* CuBC4N4 (P-43m), (110) surface: DFT (r2SCAN) E_vac − E_VBM 7.28 eV
* Ra2AuScO4 (P4/mmm), (110) slab: DFT (r2SCAN) E_vac − E_VBM 4.69 eV
* NaMgAs (P4/nmm), (001) surface: r²SCAN+rVV10 E_vac − E_VBM 3.11 eV
* wurtzite MgS (P63mc), (10-10) slab: DFT (r2SCAN) E_vac − E_VBM 6.57 eV
* GaGeTe (R-3m), (0001) surface: DFT (r2SCAN) E_vac − E_VBM 5.17 eV
* SnS2 (P21/c), (100) slab: r²SCAN+rVV10 E_vac − E_VBM 6.80 eV [experiment: SnS2 (P-3m1): ionisation energy 6.44 eV (single crystal, 300 K, slight surface contamination, possible band bending, XPS)]
* cinnabar-type HgSe, (10-10) slab: r²SCAN+rVV10 E_vac − E_VBM 5.68 eV [experiment: HgSe (F-43m): ionisation energy 5.8 eV (photoelectric threshold)]
* ZnBe3Te4 (I-42m), (102) slab: DFT (r2SCAN) E_vac − E_VBM 5.52 eV
* Bi2S6O21 (P-1), (001) slab: DFT (r2SCAN) E_vac − E_VBM 9.30 eV
* MgGa2SiAs4 (I-42m), (102) slab: DFT (r2SCAN) E_vac − E_VBM 5.32 eV
* LaCuTeSe (P21/c), (11-1) slab: r²SCAN+rVV10 E_vac − E_VBM 4.81 eV
* AgInSeS (Cc), (010) slab: r²SCAN+rVV10 E_vac − E_VBM 5.96 eV
* Ge3As2Te6 (R-3m), (0001) slab: r²SCAN+rVV10 E_vac − E_VBM 4.80 eV
* ScSiTe3 (P-31m), (0001) slab: r²SCAN+rVV10 E_vac − E_VBM 5.65 eV
* Ag2WSe4 (I-42m), (001) surface: r²SCAN+rVV10 E_vac − E_VBM 5.38 eV
* wurtzite InN (P63mc), (10-10) surface: DFT (r2SCAN) E_vac − E_VBM 5.23 eV